Calculated properties

compound  symmetry  system  theory  remark  result
W3NbSe6Te2  No. 6  -  WC  doubtful  density of states within about 0.4 eV of the Fermi level 0.280 states/eV per atom
TaZrHfN3  No. 156  at 5 gigapascals  PBE  -  density of states within about 0.4 eV of the Fermi level 0.359 states/eV per atom
Ca2MgPbGe2  P-4m2  P-4m2 order with 33% unlike pairs  PBE  -  density of states within about 0.4 eV of the Fermi level 0.278 states/eV per atom; energy relative to the P-4m2 order with 100% unlike pairs 69.53 meV/atom
Sn2Si4C3Ge3  No. 156  at 4 gigapascals  vdW-DF-cx  -  density of states within about 0.4 eV of the Fermi level 0.267 states/eV per atom
Ti2WNbO8  No. 8  +0.5% equibiaxial strain in (001)  r²SCAN  -  density of states within about 0.4 eV of the Fermi level 0.153 states/eV per atom; energy relative to the unstrained cell 0.697 meV/atom; mean in-plane stress, positive in tension 1.911 GPa
Sn5Li2  No. 127  -  r²SCAN  doubtful: the k-mesh, or the interpolation on it, may be too coarse  density of states within about 0.4 eV of the Fermi level 0.313 states/eV per atom
NbSiC2  No. 156  -  PBE+SOC  -  density of states within about 0.4 eV of the Fermi level 0.410 states/eV per atom
FeSe  Cmme  -1.5% uniaxial strain along [010]  LDA  -  density of states within about 0.4 eV of the Fermi level 0.625 states/eV per atom; largest spin moment on one atom 1.866 μB
CuIn2O4  Fd-3m  -  PBEsol  -  density of states within about 0.4 eV of the Fermi level 0.530 states/eV per atom; spin polarisation near the Fermi level -67.65 %; largest spin moment on one atom 0.601 μB
Ti2TaBa3O9  No. 123  uniaxial [110] strain of +1.5%  PBE  doubtful  density of states within about 0.4 eV of the Fermi level 0.199 states/eV per atom
Pt2MoSi3  No. 26  ε = -1.5% along [001], all other strain components zero  PBE  -  density of states within about 0.4 eV of the Fermi level 0.198 states/eV per atom
beta-PbLi  No. 221  -  PBEsol  doubtful: the k-mesh, or the interpolation on it, may be too coarse  density of states within about 0.4 eV of the Fermi level 0.390 states/eV per atom
ordered TiMoSe0.5Te3.5  No. 156  -  rSCAN  -  density of states within about 0.4 eV of the Fermi level 0.372 states/eV per atom
Al5BN3As3  Cm  at 3 GPa  LDA  doubtful: the average over energy may be far from the value at the Fermi level itself, and can even change the other way  density of states within about 0.4 eV of the Fermi level 0.142 states/eV per atom
Sn4Cu3Au  No. 5  -  PBE+D3(BJ)  -  density of states within about 0.4 eV of the Fermi level 0.336 states/eV per atom
W3TaS7Se  No. 156  +4.5% [1-100]/[0001] shear strain  r²SCAN  -  density of states within about 0.4 eV of the Fermi level 0.169 states/eV per atom